Ni4TaP2 (P42/mnm, #136); r2SCAN; real relative permittivity (n² − k²) at 633 nm: 1.3; imaginary relative permittivity (2nk) at 633 nm: 16
YLaSi (P4/nmm, #129); r2SCAN; real relative permittivity (n² − k²) at 633 nm: 11; imaginary relative permittivity (2nk) at 633 nm: 20
Mg4IrPdIn2 (P-6m2); r2SCAN; real relative permittivity (n² − k²) at 633 nm: -8.0; imaginary relative permittivity (2nk) at 633 nm: 16
Ni3CaP2 (C2/m, #12); r2SCAN; real relative permittivity (n² − k²) at 633 nm: -2.2; imaginary relative permittivity (2nk) at 633 nm: 12
Ru2Ba2Ge2C (C2/m, #12); r2SCAN; real relative permittivity (n² − k²) at 633 nm: 4.4; imaginary relative permittivity (2nk) at 633 nm: 12
Ga12RhCa2 (P4/mmm, #123); r2SCAN; real relative permittivity (n² − k²) at 633 nm: 2.9; imaginary relative permittivity (2nk) at 633 nm: 28
SmPtP (P-6m2); r2SCAN; real relative permittivity (n² − k²) at 633 nm: 2.6; imaginary relative permittivity (2nk) at 633 nm: 13
GaCuZr (P63/mmc, #194); r2SCAN; real relative permittivity (n² − k²) at 633 nm: 3.6; imaginary relative permittivity (2nk) at 633 nm: 24
Ga2InLa8 (Immm, #71); r2SCAN; real relative permittivity (n² − k²) at 633 nm: -10; imaginary relative permittivity (2nk) at 633 nm: 24
Ga2Zn5Ag4 (C2/m, #12); r2SCAN; real relative permittivity (n² − k²) at 633 nm: -29; imaginary relative permittivity (2nk) at 633 nm: 25
SnIn3Pt2Ca2 (Cm, #8); r2SCAN; real relative permittivity (n² − k²) at 633 nm: -1.2; imaginary relative permittivity (2nk) at 633 nm: 17
GaCuLa (P63/mmc, #194); r2SCAN; real relative permittivity (n² − k²) at 633 nm: -4.4; imaginary relative permittivity (2nk) at 633 nm: 8.4
ScTiCuGa (F-43m); r2SCAN; real relative permittivity (n² − k²) at 633 nm: 0.38; imaginary relative permittivity (2nk) at 633 nm: 12
Cu7Ag (Cmmm); r2SCAN; real relative permittivity (n² − k²) at 633 nm: -10; imaginary relative permittivity (2nk) at 633 nm: 7.6
HfTaC (P3m1); r2SCAN; real relative permittivity (n² − k²) at 633 nm: 7.8; imaginary relative permittivity (2nk) at 633 nm: 16
Fe3Rh2 (I4/mmm); r2SCAN; real relative permittivity (n² − k²) at 633 nm: 3.0; imaginary relative permittivity (2nk) at 633 nm: 25
NiPtCu (P4/nmm); r2SCAN; real relative permittivity (n² − k²) at 633 nm: -13; imaginary relative permittivity (2nk) at 633 nm: 19
ZnIr3 (Imm2, #44); r2SCAN; real relative permittivity (n² − k²) at 633 nm: -7.0; imaginary relative permittivity (2nk) at 633 nm: 34
Al2NiHf (Cmcm, #63); r2SCAN; real relative permittivity (n² − k²) at 633 nm: 0.98; imaginary relative permittivity (2nk) at 633 nm: 23
RuYB4 (Pbam, #55); r2SCAN; real relative permittivity (n² − k²) at 633 nm: 10; imaginary relative permittivity (2nk) at 633 nm: 15
IrNi4Ta (F-43m, #216); r2SCAN; real relative permittivity (n² − k²) at 633 nm: -2.4; imaginary relative permittivity (2nk) at 633 nm: 31
AlPt9Ti2 (P4/mmm, #123); r2SCAN; real relative permittivity (n² − k²) at 633 nm: 19; imaginary relative permittivity (2nk) at 633 nm: 39
Zn2Cu3Ba (Cmcm, #63); r2SCAN; real relative permittivity (n² − k²) at 633 nm: -12; imaginary relative permittivity (2nk) at 633 nm: 16
LaPd2Ag3 (P6/mmm); r2SCAN; real relative permittivity (n² − k²) at 633 nm: -3.5; imaginary relative permittivity (2nk) at 633 nm: 10